trigonal ordered Mg0.8Cd0.2Te [P3m1, trigonal], positive charge carriers (holes)
functional: HSE06 + spin-orbit coupling
maximum S²σ/τ at room temperature: 1.4 ×10¹⁰ W/(m K² s)
maximum S²σ/τ at 600 K: 4.9 ×10¹⁰ W/(m K² s)
maximum S²σ/τ at 900 K: 11 ×10¹⁰ W/(m K² s)

rhombohedral ScSbSe3 [R3m, rhombohedral], V_Se defect, site 3a at 0 0 0.82
functional: hybrid DFT (HSE06)
remark: further charges may be stable
transition level ε(-2/+2) measured from the VBM: 0.10 eV
transition level ε(-2/+2) measured down from the CBM: 1.13 eV

SrYAu2Ge2 [P-3m1]
functional: DFT (r2SCAN)
main component V_zz of the EFG tensor at Au: 31.5 ×10²¹ V/m²
EFG asymmetry parameter η at the Au site: 0.00
abs(C_Q) for Au: 416 MHz
max. NQR freq. (Au): 208 MHz

rhombohedral Tl3Er3US8 [R-3m, rhombohedral]
functional: r2SCAN+rVV10
remark: 4f levels left out
computed direct band gap: 0.88 eV